WZrRuN3 [P-6] was studied in r²SCAN, where its density of states within about 0.2 eV of the Fermi energy equals 0.693 states/eV per atom.
hexagonal IrAg [No. 187] (at the lattice parameters of CoAg) was studied in revPBE, where its density of states within about 0.2 eV of the Fermi energy equals 1.249 states/eV per atom and its highest spin magnetic moment among all atomic sites equals 0.000 Bohr magnetons.
Within PBE, trigonal PdCo2Si6 [No. 164] is found to have a density of states within about 0.2 eV of the Fermi energy of 0.260 states/eV per atom.
tetragonal Ge3C [No. 115] ((110) plane strained biaxially by +2.4%, remaining dimensions unchanged) was studied in PBE, where its density of states within about 0.2 eV of the Fermi energy equals 0.093 states/eV per atom.
Within PBEsol, orthorhombic In4O4SSe [No. 47] (remark: doubtful) is found to have a density of states within about 0.2 eV of the Fermi energy of 0.025 states/eV per atom.
tetragonal MnCoPd3Ni3 [No. 115] (-1.5% equibiaxial strain in (100)) was studied in PBEsol, where its density of states within about 0.2 eV of the Fermi energy equals 1.146 states/eV per atom, its spin polarisation near the Fermi level equals -62.39 %, its highest spin magnetic moment among all atomic sites equals 3.457 Bohr magnetons, its elastic strain energy equals 3.929 meV per atom and its average in-plane stress (σxx + σyy)/2 (tensile > 0) equals -3.508 GPa.
Within PBEsol, Cr3Ge [Pm-3n] is found to have a density of states within about 0.2 eV of the Fermi energy of 0.746 states/eV per atom and an energy difference ΔE with respect to the Pm-3m phase of -291.6 meV per atom.
In2NP [P-3m1] was studied in vdW-DF-cx, where its density of states within about 0.2 eV of the Fermi energy equals 0.388 states/eV per atom and its average electron speed at the Fermi level equals 6.908 10⁵ m/s.
hexagonal Li2Pt [No. 194] was studied in optB88-vdW, where its density of states within about 0.2 eV of the Fermi energy equals 0.140 states/eV per atom.
Within PW91, rhombohedral Ba2N [No. 166] (under 2 GPa pressure) is found to have a density of states within about 0.2 eV of the Fermi energy of 0.669 states/eV per atom and an average electron speed at the Fermi level of 2.808 10⁵ m/s.
trigonal TiS2 [No. 164] ((0001) plane strained biaxially by +3%, remaining dimensions unchanged) was studied in PBEsol (remark: doubtful), where its density of states within about 0.2 eV of the Fermi energy equals 0.153 states/eV per atom.
Within r2SCAN+rVV10, hexagonal HfSiC2 [No. 187] is found to have a density of states within about 0.2 eV of the Fermi energy of 0.159 states/eV per atom and an average electron speed at the Fermi level of 5.051 10⁵ m/s.
Within r2SCAN+rVV10, monoclinic TaPtTe4 [No. 10] is found to have a density of states within about 0.2 eV of the Fermi energy of 0.559 states/eV per atom.
Within PBE, cubic PtAgCuAl [No. 216] (at the lattice parameters of NiAgCuAl) is found to have a density of states within about 0.2 eV of the Fermi energy of 0.299 states/eV per atom and an average electron speed at the Fermi level of 11.11 10⁵ m/s.
Within PBE, β′-AgZn is found to have a density of states within about 0.2 eV of the Fermi energy of 0.253 states/eV per atom and an average electron speed at the Fermi level of 13.94 10⁵ m/s.
trigonal ZrTi2N3 [No. 164] was studied in PBEsol, where its density of states within about 0.2 eV of the Fermi energy equals 0.355 states/eV per atom.